Computed values

1. amorphous Hf2Si2O5N2 network, reaction Hf-N + H2O → Hf-OH + H-N of one molecule with one Hf-N bond, at one 2.08 Å bond picked as typical, with the attacked Hf bonded to 5 O and 2 N, and the leaving N to 1 Si and 2 Hf at angles of 106° and 122° to the bond, at the transition state: r²SCAN+rVV10 (remark: a learned potential made the glass; other bonds change too; the attacked bond doesn't fully break) partial-Hessian imaginary frequency (remaining host atoms fixed) 606 cm⁻¹, separation between the Hf under attack and the departing N 2.20 Å, distance from the molecule-derived O to the attacked Hf site 2.76 Å, distance between the attacking molecule's oxygen and the transferring hydrogen 1.24 Å, interatomic distance between the departing N and the migrating H 1.27 Å
2. amorphous SiC:H dielectric whose H atomic fraction is 42% (represented by Si40C44H60), reaction Si-H + HCl → Si-Cl + H2 of one molecule with one Si-H bond, at one 1.49 Å bond picked for a low transition state and for a low product, with the attacked Si bonded to 1 H and 3 C, and the leaving H to 1 Si, at the transition state: r²SCAN+rVV10 (remark: the glass is a bond-switching model) partial-Hessian imaginary frequency (remaining host atoms fixed) 538 cm⁻¹, separation between the Si under attack and the departing H 1.78 Å, distance from the molecule-derived Cl to the attacked Si site 2.88 Å, distance between the attacking molecule's chlorine and the transferring hydrogen 1.76 Å, distance between the leaving H and the transferred H 0.86 Å
3. amorphous SiBCN (hydrogen content 8 at.%, cell composition Si28B24N54C8H10), reaction B-N + NH3 → B-NH2 + H-N of one molecule with one B-N bond, at one 1.45 Å bond picked as typical, with the attacked B bonded to 2 N and 1 C, and the leaving N to 1 B and 2 Si at angles of 104° and 116° to the bond, at the transition state: r²SCAN+rVV10 (remark: the glass is a bond-switching model; the attacked bond doesn't fully break) partial-Hessian imaginary frequency (remaining host atoms fixed) 1279 cm⁻¹, separation between the B under attack and the departing N 1.65 Å, distance from the molecule-derived N to the attacked B site 1.63 Å, distance between the attacking molecule's nitrogen and the transferring hydrogen 1.38 Å, interatomic distance between the departing N and the migrating H 1.23 Å
4. amorphous silicon oxyfluoride (SiOF) whose F atomic fraction is 7% (represented by Si36F8O68), reaction Si-F + HBr → Si-Br + HF of one molecule with one Si-F bond, at one 1.58 Å bond picked as typical, with the attacked Si bonded to F at 1.58, O at 1.60, O at 1.62 and O at 1.62 Å, and the leaving F to 1 Si, at the transition state: r²SCAN+rVV10 (remark: the glass is a bond-switching model) partial-Hessian imaginary frequency (remaining host atoms fixed) 302 cm⁻¹, separation between the Si under attack and the departing F 1.83 Å, distance from the molecule-derived Br to the attacked Si site 2.60 Å, distance between the attacking molecule's bromine and the transferring hydrogen 1.71 Å, interatomic distance between the departing F and the migrating H 1.13 Å
5. amorphous HfSiO4 network, reaction Si-O + H2O → Si-OH + H-O of one molecule with one Si-O bond, at one 1.62 Å bond picked as typical, with the attacked Si bonded to 4 O, and the leaving O to 2 Si at an angle of 133° to the bond, at the transition state: r²SCAN+rVV10 (remark: a learned potential made the glass) partial-Hessian imaginary frequency (remaining host atoms fixed) 784 cm⁻¹, separation between the Si under attack and the departing O 1.93 Å, distance from the molecule-derived O to the attacked Si site 1.81 Å, distance between the attacking molecule's oxygen and the transferring hydrogen 1.19 Å, interatomic distance between the departing O and the migrating H 1.24 Å
6. amorphous carbon-doped silicon oxide (SiCOH) with a methyl/Si molar ratio of two thirds (represented by Si27C18O45H54), reaction Si-CH3 + HBr → Si-Br + CH4 of one molecule with one Si-CH3 bond, at one 1.83 Å bond picked for a low transition state, with the attacked Si bonded to 3 O and 1 C, and the leaving C to 3 H and 1 Si at angles of 110°, 110° and 113° to the bond, at the transition state: r²SCAN+rVV10 (remark: the glass is a bond-switching model) partial-Hessian imaginary frequency (remaining host atoms fixed) 157 cm⁻¹, separation between the Si under attack and the departing C 2.28 Å, distance from the molecule-derived Br to the attacked Si site 2.91 Å, distance between the attacking molecule's bromine and the transferring hydrogen 2.23 Å, interatomic distance between the departing C and the migrating H 1.16 Å
7. amorphous hydrogenated silicon nitride (SiN:H) with 20 atomic percent hydrogen (simulation cell Si44N62H26), reaction Si-H + H2O → Si-OH + H2 of one molecule with one Si-H bond, at one 1.48 Å bond picked as typical, with the attacked Si bonded to H at 1.48, N at 1.73, N at 1.74 and N at 1.81 Å, and the leaving H to 1 Si, at the transition state: r²SCAN+rVV10 (remark: the glass is a bond-switching model) partial-Hessian imaginary frequency (remaining host atoms fixed) 377 cm⁻¹, separation between the Si under attack and the departing H 1.64 Å, distance from the molecule-derived O to the attacked Si site 1.93 Å, distance between the attacking molecule's oxygen and the transferring hydrogen 1.05 Å, distance between the leaving H and the transferred H 1.27 Å
8. OSG network (SiCOH) of composition Si22C22O33H66 with as many CH3 groups as silicon atoms, reaction Si-CH3 + H2O → Si-OH + CH4 of one molecule with one Si-CH3 bond, at one 1.84 Å bond picked as typical, with the attacked Si bonded to 3 O and 1 C, and the leaving C to 3 H and 1 Si at angles of 109°, 112° and 112° to the bond, at the transition state: r²SCAN+rVV10 (remark: the glass is a bond-switching model) partial-Hessian imaginary frequency (remaining host atoms fixed) 1109 cm⁻¹, separation between the Si under attack and the departing C 2.19 Å, distance from the molecule-derived O to the attacked Si site 1.83 Å, distance between the attacking molecule's oxygen and the transferring hydrogen 1.25 Å, interatomic distance between the departing C and the migrating H 1.33 Å